Computed values

NbRu2Be (Fm-3m), (311) surface by r²SCAN → surface formation energy 2.76 J m-2
CaReN3 (Cc) by r²SCAN → average volume per atom 21.3 Å3/atom
Mn3O(CN2)2 (P-3m1) by HSE → calculated electronic band gap 3.31 eV
NiCu2Al5 (R3m) by r²SCAN → density 4.54 g/cm^3, E_hull (compound itself excluded from the hull) 2 meV atom⁻¹, crystal binding energy relative to isolated atoms 4.16 eV atom⁻¹, total DOS at the Fermi energy 0.23 per eV per atom
PaUTiO6 (P-1) by r²SCAN → average voltage vs. Li down to 0.05 V 0.27 V, specific capacity for lithium down to 0.05 V 510 mAh/g, relative volume change upon reaction with lithium down to 0.05 V 77 %
Rb2PtO2 (Immm) by r²SCAN → density 7.27 g/cm^3, E_hull (compound itself excluded from the hull) 19 meV atom⁻¹, crystal binding energy relative to isolated atoms 3.72 eV atom⁻¹
PdSnF8 (I4/mmm) by r2SCAN+rVV10 → heat of formation -1.85 eV atom⁻¹
LiNiRuF6 (R3) by r2SCAN+rVV10 → density 4.65 g/cm^3, E_hull (compound itself excluded from the hull) 68 meV atom⁻¹, crystal binding energy relative to isolated atoms 4.33 eV atom⁻¹
VOF2 (P4/nmm) by r2SCAN+rVV10 → heat of formation -2.99 eV atom⁻¹
Ba4Mn3SnO12 (R-3m) by r2SCAN+U → energy difference ΔE = E(AFM) − E(FM) with both states in the same structure -29.3 meV per magnetic atom, change in E_AFM − E_FM per 1% volume expansion 1.12 meV per magnetic atom, relative volume difference between parallel and antiparallel spin alignments (parallel minus antiparallel) 0.15 %, ratio of local moment magnitudes in the ferromagnetic state to those in the antiferromagnetic state 1.01, absolute change in the FM–AFM energy difference for a 1% volume increase 1.12 meV per magnetic atom, magnitude of the volume change needed to make the two magnetic orders degenerate 23.8 %
Cr8NiZn (P4mm) by GGA-PBE → density 7.45 g/cm^3, E_hull (compound itself excluded from the hull) 92 meV atom⁻¹, crystal binding energy relative to isolated atoms 3.84 eV atom⁻¹, total DOS at the Fermi energy 0.43 per eV per atom
Tl3CoCl5 (I4/mcm) by GGA-PBE → total magnetic moment per atom 0.00 μB per atom